crystal; space group; functional; result
W2Cr3Fe; Amm2; DFT-r2SCAN; "mass per unit volume 12.33 g cm⁻³; mean nearest-neighbour distance 2.535 Å; unit cell dimension a 4.206 Å; lattice constant b 4.220 Å; cell length c 8.796 Å; mean bond length between the Fe site and its 14 nearest neighbours 2.735 Å"
ScNiSi; P-62m; DFT-r2SCAN; "mass per unit volume 5.044 g cm⁻³; mean nearest-neighbour distance 2.505 Å; unit cell dimension a 6.482 Å; cell length c 3.575 Å; mean bond length between the Si site and its 12 nearest neighbours 2.729 Å"